Simulation summary

According to a mean-field microkinetic model on RPBE//rev-vdW-DF2 (worse than guessing on published processes), thermal ALD of CoSi2 on Co/Si-terminated CoSi2(110) from Co(EtCp)2, then SiH3Cl (doses: 10 Pa for 2 s then 100 Pa for 10 s, with 5 s purges) (remark: this model missed its lab check; growth from the precursor alone may be false; the model has no sink for the precursor's carbon, so any that stays limits growth; saturation is unsure, as dense layers rebuild the surface; no growth of CoSi2; that may be false, as this functional puts deposition too far uphill) has a net Co growth per cycle at 200 °C of 0.00 atoms/nm², a net Si growth per cycle at 200 °C of 0.00 atoms/nm², a net Co growth per cycle at 300 °C of 0.00 atoms/nm², a net Si growth per cycle at 300 °C of 0.00 atoms/nm², a net Co growth per cycle at 400 °C of 0.00 atoms/nm² and a net Si growth per cycle at 400 °C of 0.00 atoms/nm².